Computed values

Compound  Theory  Transition-state Rh–C bond length for the bond being broken [Å]  ν‡ (magnitude of the imaginary frequency, fixed slab) [1/cm]  net Bader charge of the adsorbate at the transition state [e]  Change in forward activation energy on including zero-point energy [eV]
the reaction RhO(CH2CHCH2)* → RhO* + CH2CHCH2* on Rh(100)  rev-vdW-DF2  3.09  130  -0.73  -0.04